compound  space group  case  theory  remark  result
orthorhombic SrCaMnSe3  Cmcm, #63  substitutional P on the Se site (6-fold site), 1 of 18 replaced  PBEsol  not the ground state  total magnetic moment per cell 29 Bohr magnetons; maximum local spin moment 4.052 Bohr magnetons
rhombohedral KAg2AlF6  R-3, #148  substitutional Hg on the Al site, 1 of 4 replaced  LDA  -  total magnetic moment per cell 1 Bohr magnetons; maximum local spin moment 0.152 Bohr magnetons
tetragonal strontium titanium trioxide  -  substitutional Re on the Ti site, 1 of 8 replaced  PBEsol  doubtful: the moment doesn't fit the electron count, so bands are partly filled on this k-mesh  total magnetic moment per cell 2.506 Bohr magnetons; maximum local spin moment 1.004 Bohr magnetons
monoclinic Tl4ZrS4  C2/m, #12  substitutional Ca on the Tl site (4-fold site), 1 of 12 replaced  rVV10  doubtful  total magnetic moment per cell 0.248 Bohr magnetons; maximum local spin moment 0.049 Bohr magnetons
orthorhombic RbC  Pnma, #62  neutral C monovacancy (5-fold site), 32-atom simulation cell  r2SCAN  -  total magnetic moment per cell 2 Bohr magnetons
orthorhombic BaSrSi  Pnma, #62  neutral Sr monovacancy, 24-atom simulation cell  r2SCAN+D3(BJ)-ATM  doubtful: the moment doesn't fit the electron count, so bands are partly filled on this k-mesh  total magnetic moment per cell 1.6 Bohr magnetons; maximum local spin moment 0.377 Bohr magnetons
monoclinic BeZnI4  C2, #5  substitutional Se on the I site, 1 of 24 replaced  r2SCAN+D4  -  total magnetic moment per cell 1 Bohr magnetons; maximum local spin moment 0.426 Bohr magnetons
trigonal Hf4ZrS5Se5  P3m1, #156  substitutional I on the S site (site 2 of 5), 1 of 15 replaced  r2SCAN+rVV10  doubtful  total magnetic moment per cell 0.458 Bohr magnetons; maximum local spin moment 0.090 Bohr magnetons
orthorhombic magnesium monosulfide  Pmmn, #59  substitutional Au on the Mg site (site 2 of 2), 1 of 24 replaced  LDA  -  total magnetic moment per cell 0.999 Bohr magnetons; maximum local spin moment 0.282 Bohr magnetons
monoclinic Sc5In3N8  P2/m, #10  substitutional Ti on the Sc site (site 3 of 4), 1 of 10 replaced  r2SCAN  doubtful: the moment doesn't fit the electron count, so bands are partly filled on this k-mesh  total magnetic moment per cell 0.875 Bohr magnetons; maximum local spin moment 0.573 Bohr magnetons
α-B  R-3m  Be substituting for B (6-fold site), 8.33% Be  vdW-DF-cx  doubtful: the moment doesn't fit the electron count, so bands are partly filled on this k-mesh  total magnetic moment per cell 0.521 Bohr magnetons; maximum local spin moment 0.130 Bohr magnetons
Rb2VMnF6  Fm-3m  neutral Rb vacancy, 30-atom cell  MN15-L  doubtful  total magnetic moment per cell 9.064 Bohr magnetons; maximum local spin moment 2.522 Bohr magnetons
HfTi3O8  Cm  neutral O vacancy (site 1 of 8), 36-atom cell  OFR2  doubtful: the moment doesn't fit the electron count, so bands are partly filled on this k-mesh  total magnetic moment per cell 0.730 Bohr magnetons; maximum local spin moment 0.220 Bohr magnetons
orthorhombic Sc5AlN6  Cmmm, #65  neutral Sc monovacancy (site 2 of 3), 24-atom simulation cell  PBEsol+SOC  doubtful: the moment doesn't fit the electron count, so bands are partly filled on this k-mesh  total magnetic moment per cell 0.657 Bohr magnetons; maximum local spin moment 0.121 Bohr magnetons; largest single-atom μ_orb (magnitude) 0.000 Bohr magnetons
natisite-type Na2TiGeO5  -  substitutional Sb on the Ge site, 1 of 4 replaced  r2SCAN+D3(BJ)-ATM  -  total magnetic moment per cell 1 Bohr magnetons; maximum local spin moment 0.126 Bohr magnetons
triclinic HgZnC4N4S4  P1, #1  substitutional P on the S site, 1 of 8 replaced  PBEsol  doubtful: it relaxed to a cell whose proportions differ from the given one's by over 8%  total magnetic moment per cell 1 Bohr magnetons; maximum local spin moment 0.213 Bohr magnetons
scheelite-type scandium orthovanadate  -  substitutional Sn on the vanadium site, 1 of 10 replaced  r2SCAN  -  total magnetic moment per cell 1 Bohr magnetons; maximum local spin moment 0.087 Bohr magnetons
rhombohedral In2GaAl3N6  R3, #146  substitutional C on the N site (site 2 of 4), 1 of 24 replaced  r2SCAN  -  total magnetic moment per cell 1 Bohr magnetons; maximum local spin moment 0.382 Bohr magnetons
rhombohedral K2MgC2O6  R-3m, #166  substitutional Ag on the Mg site, 1 of 4 replaced  LDA  doubtful: the moment doesn't fit the electron count, so bands are partly filled on this k-mesh  total magnetic moment per cell 0.777 Bohr magnetons; maximum local spin moment 0.250 Bohr magnetons
rhombohedral Ba2CuO2F  R-3m, #166  substitutional Mg on the Cu site, 1 of 7 replaced  r2SCAN  -  total magnetic moment per cell 1 Bohr magnetons; maximum local spin moment 0.049 Bohr magnetons
VPd3  Pm-3m  Rh substituting for V, 1 in 8  r2SCAN+rVV10  doubtful  total magnetic moment per cell 12.77 Bohr magnetons
thortveitite-type scandium digermanate  -  substitutional Bi on the Ge site, 1 of 6 replaced  r2SCAN  -  total magnetic moment per cell 1 Bohr magnetons; maximum local spin moment 0.241 Bohr magnetons
monoclinic CdZn2S2Se  Cm, #8  substitutional Ag on the Cd site (next to 4 S), 1 of 6 replaced  r2SCAN  doubtful  total magnetic moment per cell 0.182 Bohr magnetons; maximum local spin moment 0.027 Bohr magnetons
cubic RbUO3  Pm-3m, #221  substitutional Na on the Rb site, 1 of 8 replaced  LDA+U  -  total magnetic moment per cell 8 Bohr magnetons; maximum local spin moment 0.852 Bohr magnetons